Within r²SCAN+rVV10, monolayer WS₂ stacked on monolayer PtTe₂ is found to have an interfacial binding energy (E_b) of 15.9 meV Å⁻², an interface spacing of 3.59 Å and an interface dipole of 0.0310 eV.